amorphous In-Ga-Zn oxide (In:Ga:Zn = 2:3:1), O atom (bonded to 1 In, 1 Ga and 1 Zn; 2.66 Å from the defect) at an O vacancy with one H 6.0 Å away (charge -1; as H on metal; the missing O was bonded to 1 In and 2 Ga; the metals nearest to the vacant site are In at 2.0 Å, Zn at 2.3 Å, Ga at 2.5 Å, Ga at 3.0 Å and In at 3.1 Å)
functional: LAK on r²SCAN geometries
remark: such values missed their lab check; a learned potential made the glass; it may ionize in a larger cell; metals trap two of the electrons, and in HSE06 such forms are almost never as stable as charge +1
quadrupole coupling C_Q of ¹⁷O: 3.93 MHz

amorphous In-Ga-Zn oxide (In:Ga:Zn = 2:1:3), O atom (of a hydroxyl; neighbours Zn at 1.97 Å (which has 4 O), In at 2.14 Å (6 O); H at 1.004 Å; 1.0 Å from the defect) at interstitial H (charge -1; as a hydroxyl; nearest metals Zn at 2.3 Å, In at 2.5 Å, Zn at 2.6 Å, In at 2.8 Å and In at 2.8 Å)
functional: r²SCAN
remark: such values missed their lab check; a learned potential made the glass; it may ionize in a larger cell; metals trap two of the electrons, and in HSE06 such forms are almost never as stable as charge +1
quadrupole coupling C_Q of ¹⁷O: 5.23 MHz
field-gradient asymmetry η: 0.14

a-InGaZnO (In:Ga:Zn = 1:4:1), O atom (neighbours Ga at 1.80 Å (which has 4 O), Ga at 2.00 Å (5 O), In at 2.15 Å (6 O); 3.67 Å from the defect) at an O vacancy holding one H (charge -1; as H on metal; the missing O was bonded to 1 In, 2 Ga and 1 Zn; nearest metals Ga at 1.7 Å, Zn at 2.1 Å, In at 2.3 Å, Ga at 2.6 Å and Ga at 3.4 Å)
functional: r²SCAN
remark: such values missed their lab check; a learned potential made the glass; metals trap two of the electrons, and in HSE06 such forms are almost never as stable as charge +1; includes a lasting rearrangement of the glass; the sign means little, as η is near 1
quadrupole coupling C_Q of ¹⁷O: -5.11 MHz
field-gradient asymmetry η: 0.93

amorphous In-Zn-O with In:Zn = 1:2, O atom (bonded to 1 In and 3 Zn at 1.98 to 2.33 Å), quenched structure 5, no defects
functional: r²SCAN with semicore states
remark: such values missed their lab check; a learned potential made the glass
quadrupole coupling C_Q of ¹⁷O: 3.57 MHz

amorphous In-Ga-O with In:Ga = 1:5, O atom (bonded to 1 In and 3 Ga; 2.77 Å from the defect) at an O vacancy with two H 3.9 and 4.1 Å away (charge 0; as two H on metals; the missing O was bonded to 3 Ga; the metals nearest to the vacant site are Ga at 2.1 Å, Ga at 2.1 Å, Ga at 2.8 Å, Ga at 2.9 Å and Ga at 2.9 Å)
functional: HSE06 on r²SCAN geometries
remark: such values missed their lab check; a learned potential made the glass; includes a lasting rearrangement of the glass
quadrupole coupling C_Q of ¹⁷O: 3.02 MHz

a-InGaZnO (In:Ga:Zn = 2:1:2), O atom (bonded to 2 In and 2 Zn at 2.03 to 2.13 Å), quenched structure 6, no defects
functional: LAK on r²SCAN geometries
remark: such values missed their lab check; a learned potential made the glass; the sign means little, as η is near 1
quadrupole coupling C_Q of ¹⁷O: 2.66 MHz

amorphous In-Ga-O with In:Ga = 2:1, O atom (bonded to 3 In and 1 Ga at 2.03 to 2.65 Å), quenched structure 3, no defects
functional: r²SCAN with semicore states
remark: such values missed their lab check; a learned potential made the glass
quadrupole coupling C_Q of ¹⁷O: 4.20 MHz

amorphous Ga-Zn-O with Ga:Zn = 1:1, O atom (bonded to 2 Ga and 2 Zn at 1.88 to 2.11 Å), quenched structure 3, no defects
functional: LAK on r²SCAN geometries
remark: such values missed their lab check; a learned potential made the glass; the sign means little, as η is near 1
quadrupole coupling C_Q of ¹⁷O: -2.30 MHz

amorphous In-Ga-O with In:Ga = 1:2, O atom (bonded to 1 In and 2 Ga; 2.37 Å from the defect) at interstitial H (charge +1; as a hydroxyl; nearest metals Ga at 2.5 Å, Ga at 2.7 Å, Ga at 2.7 Å, In at 2.7 Å and Ga at 3.3 Å)
functional: HSE06 on r²SCAN geometries
remark: such values missed their lab check; a learned potential made the glass
quadrupole coupling C_Q of ¹⁷O: 5.82 MHz

a-Ga2O3, O atom (bonded to 3 Ga at 1.87 to 1.93 Å) (the 3rd highest in coupling of 3 such), quenched structure 8, no defects
functional: r²SCAN with semicore states
remark: such values missed their lab check; a learned potential made the glass
quadrupole coupling C_Q of ¹⁷O: 2.41 MHz

amorphous In-Zn-O with In:Zn = 5:1, O atom (neighbours In at 2.03 Å (which has 5 O), In at 2.07 Å (5 O), In at 2.13 Å (5 O); 3.86 Å from the defect) at an O vacancy with one H 2.3 Å away (charge -1; as H on metal; the missing O was bonded to 1 In and 2 Zn; the metals nearest to the vacant site are Zn at 1.5 Å, Zn at 1.6 Å, In at 1.8 Å, In at 3.0 Å and In at 3.7 Å)
functional: r²SCAN
remark: such values missed their lab check; a learned potential made the glass; it may ionize in a larger cell; metals trap two of the electrons, and in HSE06 such forms are almost never as stable as charge +1
quadrupole coupling C_Q of ¹⁷O: 5.44 MHz
field-gradient asymmetry η: 0.13

a-InGaZnO (In:Ga:Zn = 1:1:2), O atom (bonded to 1 In and 2 Zn; 3.38 Å from the defect) at an O vacancy holding one H (charge -1; as H on metal; the missing O was bonded to 1 In and 3 Zn; nearest metals Zn at 1.7 Å, In at 1.8 Å, Zn at 2.2 Å, Zn at 2.5 Å and Zn at 3.5 Å)
functional: HSE06 on r²SCAN geometries
remark: such values missed their lab check; a learned potential made the glass; it may ionize in a larger cell; metals trap two of the electrons, and in HSE06 such forms are almost never as stable as charge +1
quadrupole coupling C_Q of ¹⁷O: 4.83 MHz